First-principles data

When trigonal vanadium iron carbide VFeC (P3m1) (+1.6% [0001] uniaxial strain) is calculated with r2SCAN, the DOS within ~0.2 eV of E_F is 0.714 states/eV per atom, the average v_F is 2.646 10⁵ m/s, the spin polarization ratio near the Fermi energy is 26.43 % and the largest on-site spin moment is 1.893 Bohr magnetons.
We ran PBEsol on tetragonal vanadium manganese carbide VMnC (I-4m2) and found that its DOS within ~0.2 eV of E_F is 0.828 states/eV per atom.
When rhombohedral GaInNAs (R3m) (under an applied pressure of 3 GPa) is calculated with r²SCAN+rVV10, the DOS within ~0.2 eV of E_F is 0.202 states/eV per atom.
We ran r2SCAN on tetragonal zinc nitride ZnN₂ (I4/mmm) and found that its DOS within ~0.2 eV of E_F is 0.511 states/eV per atom and its average v_F is 5.950 10⁵ m/s.
We ran r²SCAN+rVV10 on tetragonal lanthanum nickel gallium antimonide La₂NiGaSb₄ (P-4m2) and found that its DOS within ~0.2 eV of E_F is 0.366 states/eV per atom.
When trigonal Sc-Ta compound ScTa (P-3m1) (lattice parameters set to TiTa values) is calculated with PBEsol, the DOS within ~0.2 eV of E_F is 1.046 states/eV per atom and the average v_F is 2.585 10⁵ m/s.
When cubic Cu-Ir-Ga compound Cu₂IrGa (Fm-3m) is calculated with PBEsol, the DOS within ~0.2 eV of E_F is 0.448 states/eV per atom and the average v_F is 6.812 10⁵ m/s.
We ran WC on PtIrSi2 (Pmn21) and found that its DOS within ~0.2 eV of E_F is 0.134 states/eV per atom.